[r2SCAN+rVV10] a 2-atom In cluster on bare C54-TiSi2(001), lowest heaped or upright form (remark: the thin slab distorts; the surface is metastable, as it has a lower form): shortest In-In distance within the cluster = 2.85 Å, shortest distance to a surface Si atom = 2.64 Å, net Bader charge on the cluster = -0.04 e, net Hirshfeld spin moment on the cluster = 0.0 μB, adhesion energy against the free cluster frozen in this shape (positive if bound) = 2.41 eV
[r2SCAN+rVV10] In_2/β-Si₃N₄(101̄0) with surface NH₂ and NH densities of 4.5 and 4.5 nm⁻², respectively, most stable isomer lying flat on the surface: shortest In-In distance within the cluster = 2.95 Å, shortest distance to a surface N atom = 2.57 Å, net Bader charge on the cluster = 0.04 e, net Hirshfeld spin moment on the cluster = 1.6 μB, adhesion energy against the free cluster frozen in this shape (positive if bound) = 1.17 eV